Computed values

According to HSE06 hybrid DFT, charge-compensated La/Gd co-doped polar orthorhombic Hf₀.₅Zr₀.₅O₂ (Pca2_1) with La on 6.25% and Gd on 6.25% of cation sites and vacancies on 3.12% of O sites (stress-free, one quasi-random Hf14Zr14La2Gd2O62 cell, single domain, axis 1 the long one and 3 along the polarization as counted from fluorite) (remark: not checked against measurements) has an elastic stiffness constant C44 of 76 GPa, an elastic stiffness constant C55 of 57 GPa and an elastic stiffness constant C66 of 94 GPa.
According to DFT-LDA, polar o-phase ZrO₂ (Pca21, No. 29) with anion-site fractions of 1.56% N and 1.56% Cl (stress-free, Zr32O62NCl cell, single domain, axis 1 the long one and 3 along the polarization as counted from fluorite) (remark: not checked against measurements) has an elastic stiffness constant C44 of 83 GPa, an elastic stiffness constant C55 of 91 GPa and an elastic stiffness constant C66 of 126 GPa.
At the r2SCAN meta-GGA level, ZrO₂:Ho (Pca2₁, 12.5% cation-site substitution, 3.12% of O sites vacant for charge balance) (stress-free, one quasi-random Zr28Ho4O62 cell, single domain, axis 1 the long one and 3 along the polarization as counted from fluorite) (remark: not checked against measurements; a more distorted form of the stress-free polar phase is lower) shows an elastic stiffness constant C44 of 70 GPa, an elastic stiffness constant C55 of 65 GPa and an elastic stiffness constant C66 of 97 GPa.
According to r2SCAN+rVV10, HfO₂ (polar orthorhombic, No. 29) doped with La on 3.12% of cation sites and H on 1.56% of anion sites (stress-free, one quasi-random Hf31LaO63H cell, single domain, axis 1 the long one and 3 along the polarization as counted from fluorite) (remark: not checked against measurements) has an elastic stiffness constant C44 of 97 GPa, an elastic stiffness constant C55 of 95 GPa and an elastic stiffness constant C66 of 134 GPa.
According to r2SCAN+rVV10, Hf₀.₂₅Zr₀.₇₅O₂:Ga (Pca2₁, 12.5% cation-site substitution, 3.12% of O sites vacant for charge balance) (stress-free, one quasi-random Zr21Hf7Ga4O62 cell, single domain, axis 1 the long one and 3 along the polarization as counted from fluorite) (remark: not checked against measurements; the polar phase is strongly distorted) has an elastic stiffness constant C44 of 66 GPa, an elastic stiffness constant C55 of 53 GPa and an elastic stiffness constant C66 of 77 GPa.